Calculated properties

At the r²SCAN+rVV10 level, zinc-blende-type GaN alloyed with La at a cation fraction of 8.33% (σ = 0, single SQS configuration, Ga44La4N48) (remark: the same calculation in HSE06 missed its lab check) shows a calculated band gap (counting any defect levels) of 1.86 eV.